Simulation summary

## ordered In2Te1.5S1.5 (P1)
optB86b-vdW results
remark: doubtful: it includes the strain energy of another functional's geometry
enthalpy of mixing ΔH_mix from the Imm2 end members In2S3 and In2Te3: 20.91 meV atom⁻¹